Computed values

Calculations on the ligand transfer F* + BCl3 → Cl* + BFCl2, which hands Cl to a top Hf atom (originally bonded to 5 F and 3 O; already with 2 Cl in place of as many F; already 2.8 Å from its original site) on fluorinated monoclinic HfO2(-111), with 18.3 F per nm² (1.31 nm² cell) with r2SCAN+rVV10 (remark: other bonds change too; the starting surface has a lower form; the surface is metastable, as it has a lower form) yield a ZPVE correction to the activation barrier from the adsorbed state of -0.01 eV and a ΔZPE of reaction (separated reactants → separated products) of 0.02 eV. Calculations on the etch step (*Si)3Si• + NF3(g) → (*Si)3SiF + NF2(g) (the dangling bond taking F from NF3) on (111) surface of silicon with one F atop every top-layer Si atom (A = 1.15 nm² per surface cell) with r2SCAN+rVV10 yield a ZPVE correction to the activation barrier from the adsorbed state of -0.04 eV, a ZPE correction to the transition-state energy (vs. separated reactants) of -0.02 eV, a ZPE correction to E<sub>ads</sub> before reaction of 0.02 eV and a ΔZPE of reaction (separated reactants → separated products) of -0.03 eV. With r2SCAN+rVV10, we obtain for the reaction O-HfI3* + H2O + H2O → O-HfI2(OH)* + HI + H2O (co-reactant's ligand exchange; following O-H* + HfI4 → O-HfI3* + HI; the grafted Hf is bonded to one O and one OH of the surface) on alpha-cristobalite SiO<sub>2</sub> (101) surface, single silanol coverage 4.9 /nm² (lateral cell area of 1.63 nm²) (remark: the saddle covers only part of the step; the saddle may be that of another motion) a difference in zero-point energy between the transition state and the adsorbed state of -0.11 eV and a ZPE correction to the transition state energy, referenced to the separated reactants of 0.13 eV. Calculations on the reaction H2(g) + Cl* → H* + HCl(g) (exchange with a surface group; the two bonds swap partners) at a surface Sn atom next to Ge on Ge(001)-(2×1):Cl (lateral cell area of 2.56 nm²) with r2SCAN+rVV10 yield a difference in zero-point energy between the transition state and the adsorbed state of 0.00 eV, a ZPE correction to the transition state energy, referenced to the separated reactants of 0.04 eV, a ZPE(adsorbed state before reaction) − ZPE(separated reactants) of 0.04 eV and a ΔZPE of reaction (separated reactants → separated products) of 0.05 eV.